Computed values

r²SCAN gives YbSi<sub>2</sub> in P6/mmm an energy width ΔE of the hyperbolic window of 0.00 eV and an average interband dielectric loss factor ε″ over the 800–2500 nm band of 54.
r²SCAN+rVV10 predicts that RuLa<sub>5</sub>Te<sub>2</sub> in Pbam has an energy width ΔE of the hyperbolic window of 0.00 eV and an average interband dielectric loss factor ε″ over the 800–2500 nm band of 40.
r²SCAN gives Sn<sub>3</sub>Rh<sub>4</sub>MgY<sub>2</sub> in P-4m2 an energy width ΔE of the hyperbolic window of 0.00 eV and an average interband dielectric loss factor ε″ over the 800–2500 nm band of 33.
r²SCAN predicts that MgAg7Ga2Sn2 in Cmmm has an energy width ΔE of the hyperbolic window of 0.00 eV and an average interband dielectric loss factor ε″ over the 800–2500 nm band of 39.
r²SCAN predicts that Sc6MgPt5 in Immm has an energy width ΔE of the hyperbolic window of 0.00 eV and an average interband dielectric loss factor ε″ over the 800–2500 nm band of 43.
r²SCAN predicts that RuCa<sub>2</sub>O<sub>4</sub> in I4/mmm has an energy width ΔE of the hyperbolic window of 0.89 eV and an average interband dielectric loss factor ε″ over the 800–2500 nm band of 0.27.
r²SCAN gives Mo<sub>5</sub>Ta<sub>4</sub>Hf in P4/mmm an energy width ΔE of the hyperbolic window of 0.00 eV and an average interband dielectric loss factor ε″ over the 800–2500 nm band of 33.
r²SCAN predicts that Sc<sub>6</sub>AsP<sub>2</sub>Se<sub>3</sub> in C2/m has an energy width ΔE of the hyperbolic window of 0.11 eV and an average interband dielectric loss factor ε″ over the 800–2500 nm band of 5.5.
r²SCAN predicts that AlZn<sub>5</sub> in P4/mmm has an energy width ΔE of the hyperbolic window of 0.00 eV and an average interband dielectric loss factor ε″ over the 800–2500 nm band of 67.
r²SCAN+rVV10 gives BaSr3Ir in Cmcm an energy width ΔE of the hyperbolic window of 0.00 eV and an average interband dielectric loss factor ε″ over the 800–2500 nm band of 22.
r²SCAN gives ZrCu7Ga5 in Imm2 an energy width ΔE of the hyperbolic window of 0.00 eV and an average interband dielectric loss factor ε″ over the 800–2500 nm band of 48.
r²SCAN predicts that Ni<sub>6</sub>Si<sub>2</sub>P in P-62m has an energy width ΔE of the hyperbolic window of 0.00 eV and an average interband dielectric loss factor ε″ over the 800–2500 nm band of 23.
r²SCAN gives YB4 in P4/mbm an energy width ΔE of the hyperbolic window of 0.00 eV and an average interband dielectric loss factor ε″ over the 800–2500 nm band of 28.
r²SCAN predicts that NbZrHf<sub>2</sub>O in P4/mmm has an energy width ΔE of the hyperbolic window of 0.00 eV and an average interband dielectric loss factor ε″ over the 800–2500 nm band of 39.
r²SCAN predicts that SnPd<sub>8</sub>As<sub>2</sub> in C2/m has an energy width ΔE of the hyperbolic window of 0.00 eV and an average interband dielectric loss factor ε″ over the 800–2500 nm band of 33.
r²SCAN predicts that InGa in P21/m has an energy width ΔE of the hyperbolic window of 0.00 eV and an average interband dielectric loss factor ε″ over the 800–2500 nm band of 58.
r²SCAN predicts that Zr3Ir in Cmcm has an energy width ΔE of the hyperbolic window of 0.00 eV and an average interband dielectric loss factor ε″ over the 800–2500 nm band of 53.
r²SCAN gives AgPt<sub>4</sub>B in C2/c an energy width ΔE of the hyperbolic window of 0.00 eV and an average interband dielectric loss factor ε″ over the 800–2500 nm band of 46.
r²SCAN predicts that RuCo<sub>2</sub>Mo in P4/mmm has an energy width ΔE of the hyperbolic window of 0.00 eV and an average interband dielectric loss factor ε″ over the 800–2500 nm band of 64.
r²SCAN predicts that Sn<sub>2</sub>Pd<sub>5</sub>Sr in Immm has an energy width ΔE of the hyperbolic window of 0.00 eV and an average interband dielectric loss factor ε″ over the 800–2500 nm band of 37.
r²SCAN predicts that Mg2PdGa2 in C2/m has an energy width ΔE of the hyperbolic window of 0.00 eV and an average interband dielectric loss factor ε″ over the 800–2500 nm band of 42.
r²SCAN predicts that ZnSrBa in I4mm has an energy width ΔE of the hyperbolic window of 0.00 eV and an average interband dielectric loss factor ε″ over the 800–2500 nm band of 29.
r²SCAN gives ZnNiBa in Pnma an energy width ΔE of the hyperbolic window of 0.00 eV and an average interband dielectric loss factor ε″ over the 800–2500 nm band of 30.
r²SCAN gives Pt<sub>2</sub>Ba<sub>6</sub>S in R-3 an energy width ΔE of the hyperbolic window of 0.00 eV and an average interband dielectric loss factor ε″ over the 800–2500 nm band of 15.
r²SCAN gives Zn<sub>8</sub>Zr in I4/mmm an energy width ΔE of the hyperbolic window of 0.00 eV and an average interband dielectric loss factor ε″ over the 800–2500 nm band of 41.
r²SCAN predicts that Al<sub>5</sub>Ag<sub>4</sub> in C2/m has an energy width ΔE of the hyperbolic window of 0.00 eV and an average interband dielectric loss factor ε″ over the 800–2500 nm band of 69.
r²SCAN gives Al<sub>2</sub>IrSr in Cmcm an energy width ΔE of the hyperbolic window of 0.00 eV and an average interband dielectric loss factor ε″ over the 800–2500 nm band of 30.
r²SCAN predicts that AlZr<sub>6</sub>Hf in P4/mmm has an energy width ΔE of the hyperbolic window of 0.00 eV and an average interband dielectric loss factor ε″ over the 800–2500 nm band of 54.
r²SCAN gives Hf2IrCu in P21/m an energy width ΔE of the hyperbolic window of 0.00 eV and an average interband dielectric loss factor ε″ over the 800–2500 nm band of 43.
r²SCAN gives GaMg<sub>5</sub> in P-6m2 an energy width ΔE of the hyperbolic window of 0.00 eV and an average interband dielectric loss factor ε″ over the 800–2500 nm band of 81.
r²SCAN gives CuZr<sub>4</sub>P in P4/mcc an energy width ΔE of the hyperbolic window of 0.00 eV and an average interband dielectric loss factor ε″ over the 800–2500 nm band of 48.
r²SCAN gives GaAl14Ge in Amm2 an energy width ΔE of the hyperbolic window of 0.00 eV and an average interband dielectric loss factor ε″ over the 800–2500 nm band of 117.